DFT results

According to DD-PBE0 on HSE06 geometries, a Ta_Hf-N_O pair in monoclinic HfO2 (charge +1, spin 1/2, on the O site with 3 Hf at a mean 2.08 Å, about C1 symmetry, nucleus: O with 1 Ta at 1.94 Å and 2 Hf at 2.14 to 2.22 Å, 2.66 Å from the atom with the most spin) (remark: this charge is never the stable one) has a ¹⁷O Fermi contact term of -14.4 MHz, an axial component of the ¹⁷O hyperfine tensor, (A∥ − A_iso)/2 of -10.2 MHz, a nuclear quadrupole coupling constant of ¹⁷O of -1.48 MHz and an integrated spin magnetization in the atom's Voronoi volume of 0.060 electrons.

At the DD-PBE0 on HSE06 geometries level, the point defect Rh_Al in α-Al2O3 [No. 167] (charge -3, spin 1/2, about C1 symmetry, nucleus: O with 4 Al at 1.85 to 2.00 Å, 2.97 Å from the atom with the most spin) (remark: this charge is never the stable one) shows a ¹⁷O Fermi contact term of -16.0 MHz, an axial component of the ¹⁷O hyperfine tensor, (A∥ − A_iso)/2 of -2.46 MHz, a nuclear quadrupole coupling constant of ¹⁷O of 2.24 MHz and an integrated spin magnetization in the atom's Voronoi volume of 0.023 electrons.